Ta (#229), Mg randomly substituted for Ta, defect-to-lattice-site ratio 6.0:100 by DFT (PBEsol) => root-mean-square displacement of atoms from their ideal lattice positions 0.05 angstrom, largest principal lattice strain in any cell vs. the perfect crystal at the same volume (±2 points) 0.3 %